## Cu2P7 (C2/m)
r2SCAN shifted to the HSE06 gap results
n(0): 3.46
high-frequency dielectric constant: 12.0
refractive index at 589 nm: 4.34
Δn(λ → ∞): 0.052
Δn at 589 nm: 0.174
photon energy hν at the 1 per micron onset of direct absorption: 1.83 eV